Simulation summary

| Formula | Space group | Case | Theory | Remark | Result |
|---|---|---|---|---|---|
| SiC | P63mc | wurtzite structure, in shear on (0001) along [1-100], other stresses relaxed | r2SCAN | - | shortest interatomic distance d(Si–C) at the highest stress for pairs that were neighbours before straining 1.83 Å; largest separation of initially neighbouring silicon and carbon atoms at the highest stress reached 2.03 Å |
| C on Si's site with added H near the interface of nitrided SiO2 on 4H-SiC(11-20) | - | interface 1, 6.8 Å inside the 4H-SiC | r2SCAN | one site in one model; the passivant doesn't stay bonded at the defect; not checked against measurements | hydrogen binding energy (positive when bound, relative to the free atom) for a charge-conserving reaction at q = 0 1.70 eV; H binding energy E_b (vs. free atom, positive = bound, E_F at the 4H-SiC VBM) 2.81 eV; H binding energy relative to the gas-phase atom (positive when bound, E_F midway between the VBM and CBM of 4H-SiC) 1.70 eV |
| monoclinic HfO2 | P21/c | substitutional calcium impurity at the hafnium site adjacent to a substitutional tin impurity at the hafnium site, charge -1, spin 1/2, about C1 symmetry, nucleus: O with 1 Sn at 2.00 Å, 1 Hf at 2.09 Å, 1 O at 2.16 Å and 1 Ca at 2.44 Å, with the most spin | HSE06 | this charge is never the stable one | ¹⁷O A-tensor eigenvalue of smallest magnitude 31.2 MHz; intermediate-magnitude principal value of the ¹⁷O hyperfine tensor 32.5 MHz; ¹⁷O A-tensor eigenvalue of largest magnitude -206 MHz; core correction A_1c to the ¹⁷O Fermi-contact hyperfine coupling 68.4 MHz |
| 6-layer MoS2 stack with stacking sequence AbA CaC BcB CaC AbA BcB from bottom to top | - | sites labeled bottom to top, uppercase for anions and lowercase for cations | optB86b-vdW | not checked against measurements; this method probably binds layers somewhat too strongly | areal binding energy per interlayer interface 25.23 meV/Å^2 |
| Ga2O3 | C2/m | β-gallia-type structure, axes b < c < a, β = 104°, in compression along [001], other stresses relaxed | PBEsol | past the first instability in r2SCAN | true stress in compression at 24% strain 84.8 GPa; true stress in compression at 26% strain 98.2 GPa; true stress in compression at 27% strain 101.5 GPa; true stress in compression at 28% strain 101.5 GPa; true stress in compression at 28.5% strain 101.7 GPa; true stress in compression at 29% strain 103.1 GPa |
| gaseous RuHCl | - | name: chlorohydridoruthenium | binary-encounter-Bethe (BEB) theory on Hartree-Fock orbitals with an ωB97M-V threshold | not checked against measurements; a ground state's spin is unsure | total cross section for ionization by electron impact at 10 eV 0.00138 Å²; total cross section for ionization by electron impact at 12 eV 0.281 Å² |
| Si2 W1 | I4/mmm | diffusion of interstitial gallium | optB86b-vdW on r²SCAN geometries | not checked against measurements; a lower, disordered structure isn't counted | E_m in the (001) plane 0.46 eV; migration energy for three-dimensional diffusion 2.76 eV |
| the aqueous reaction HCl + Ge(OH)3(NHGeF3) → GeF3Cl + Ge(OH)3(NH2) | - | undissociated molecules at 1 mol/L in pure water, no explicit solvent | ωB97M-V/C-PCM//B3LYP-D4 | checked against only a few measurements | ΔG_rxn at 25 °C -14.9 kJ mol⁻¹ |